gas-phase dissociative electron attachment e⁻ + AlMe(NMe2)2 → AlMe(NMe2) + NMe2⁻
functional: B2GP-PLYP-D3(BJ)//ωB97X-D3(BJ)
remark: not checked against measurements
thermochemical threshold Eth(0 K): 3.45 eV

electron-induced dipolar dissociation of gaseous CFCl2Br into Cl⁻ and CFClBr⁺
functional: B2GP-PLYP-D3(BJ)//ωB97X-D3(BJ)
remark: not checked against measurements
thermochemical threshold Eth(0 K): 7.64 eV

gas-phase electron-impact dissociative ionization PH2Br + e⁻ → Br⁺ + PH2 + 2e⁻
functional: ωB97M-V//ωB97X-D3(BJ)
remark: not checked against measurements
thermochemical threshold Eth(0 K): 14.42 eV

reaction Al(SH)2(g) + e⁻ → Al(SH)⁻(g) + SH(g)
functional: ωB97M-V//ωB97X-D3(BJ)
remark: not checked against measurements
thermochemical threshold Eth(0 K): 1.96 eV

gas-phase dissociative ionization e⁻ + SiMe2(NHSiMe3) → SiMe(NHSiMe3) + CH3⁺ + 2 e⁻
functional: ωB97M-V//ωB97X-D3(BJ)
remark: not checked against measurements
thermochemical threshold Eth(0 K): 11.77 eV

gas-phase ion-pair formation e⁻ + 2-C4F6 → CF3CCCF2⁺ + F⁻ + e⁻, parent molecule: hexafluoro-2-butyne
functional: PBE0-D3(BJ)//ωB97X-D3(BJ)
remark: not checked against measurements
thermochemical threshold Eth(0 K): 10.14 eV

electron-induced ionization and fragmentation of an isolated V(SiH3)3 molecule into a rearranged V(SiH3)2⁺ ion and a neutral SiH3 fragment (2 outgoing electrons)
functional: B2GP-PLYP-D3(BJ)//ωB97X-D3(BJ)
remark: not checked against measurements; spin-contaminated
thermochemical threshold Eth(0 K): 7.30 eV

gas-phase dissociative electron attachment e⁻ + Zr(tBu)Cl3 → Zr(tBu)Cl2 + Cl⁻
functional: ωB97M-V//ωB97X-D3(BJ)
remark: not checked against measurements
thermochemical threshold Eth(0 K): 1.46 eV

the gas-phase dissociative electron attachment e⁻ + CH3CF=CH2 → CH3CCH2⁻ + F, parent molecule: 2-fluoropropene
functional: CCSD(T)//ωB97X-D3(BJ)
remark: not checked against measurements
thermochemical threshold Eth(0 K): 4.65 eV

reaction ZnF(OH)(g) + e⁻ → ZnF⁻(g) + OH(g)
functional: B2GP-PLYP-D3(BJ)//ωB97X-D3(BJ)
remark: not checked against measurements
thermochemical threshold Eth(0 K): 2.20 eV

gas-phase ion-pair formation e⁻ + (SiH2O)3 → H5O3Si3⁺ (SMILES O1[SiH]O[SiH2]O[SiH2]1) + H⁻ + e⁻, parent molecule: cyclotrisiloxane
functional: r2SCAN-D4//ωB97X-D3(BJ)
remark: not checked against measurements
thermochemical threshold Eth(0 K): 10.03 eV

gas-phase ion-pair formation e⁻ + Si(NC4H8) → Si⁻ + NC4H8⁺ (rearranged) + e⁻, ligand: pyrrolidino
functional: ωB97M-V//ωB97X-D3(BJ)
remark: not checked against measurements
thermochemical threshold Eth(0 K): 7.79 eV

gas-phase dissociative ionization e⁻ + RhCp(CO)(PMe3) → RhCp(PMe3)⁺ + CO + 2 e⁻
functional: PBE0-D3(BJ)//ωB97X-D3(BJ)
remark: not checked against measurements
thermochemical threshold Eth(0 K): 8.26 eV

gas-phase dissociative electron attachment e⁻ + Ru(chd)(CO)2 → Ru(CO)2⁻ + chd, chd: 1,3-cyclohexadiene
functional: r2SCAN-D4//ωB97X-D3(BJ)
remark: not checked against measurements
thermochemical threshold Eth(0 K): 1.32 eV

the gas-phase ion-pair formation e⁻ + CHBrI2 → CHBrI⁺ + I⁻ + e⁻
functional: r2SCAN-D4//ωB97X-D3(BJ)
remark: not checked against measurements
thermochemical threshold Eth(0 K): 6.67 eV

reaction Bi(OH)2(g) + e⁻ → Bi(OH)⁻(g) + OH(g)
functional: B2GP-PLYP-D3(BJ)//ωB97X-D3(BJ)
remark: not checked against measurements
thermochemical threshold Eth(0 K): 1.62 eV

gas-phase dissociative electron attachment e⁻ + AlCl(OtBu) → Al(OtBu) + Cl⁻
functional: CCSD(T)//ωB97X-D3(BJ)
remark: not checked against measurements
thermochemical threshold Eth(0 K): -0.58 eV

the gas-phase dissociative ionization e⁻ + GaH2Et → GaHEt + H⁺ + 2 e⁻
functional: B2GP-PLYP-D3(BJ)//ωB97X-D3(BJ)
remark: not checked against measurements
thermochemical threshold Eth(0 K): 16.91 eV

gas-phase electron–PHBr2 collision process yielding the PBr2⁺ fragment ion, a neutral H atom and 2 free electrons
functional: CCSD(T)//ωB97X-D3(BJ)
remark: not checked against measurements
thermochemical threshold Eth(0 K): 11.47 eV

gas-phase electron-impact dissociative ionization Cr(OH)2 + e⁻ → OH⁺ + Cr(OH) + 2e⁻
functional: r2SCAN-D4//ωB97X-D3(BJ)
remark: not checked against measurements
thermochemical threshold Eth(0 K): 17.04 eV

the gas-phase dissociative ionization e⁻ + MoCl2(OH) → MoCl2 + OH⁺ + 2 e⁻
functional: CCSD(T)//ωB97X-D3(BJ)
remark: not checked against measurements
thermochemical threshold Eth(0 K): 17.23 eV

gas-phase ion-pair formation e⁻ + MoCp2Me → MoCp2⁺ + CH3⁻ + e⁻
functional: B2GP-PLYP-D3(BJ)//ωB97X-D3(BJ)
remark: not checked against measurements
thermochemical threshold Eth(0 K): 7.85 eV

gas-phase dissociative electron attachment e⁻ + Ir(C5Me5)(CO) → Ir(CO)⁻ + C5Me5
functional: B2GP-PLYP-D3(BJ)//ωB97X-D3(BJ)
remark: not checked against measurements; a ground state's spin is unsure
thermochemical threshold Eth(0 K): 2.04 eV

gas-phase dissociative ionization e⁻ + HfCp(OH) → Hf(OH)⁺ + Cp + 2 e⁻
functional: B2GP-PLYP-D3(BJ)//ωB97X-D3(BJ)
remark: not checked against measurements
thermochemical threshold Eth(0 K): 10.86 eV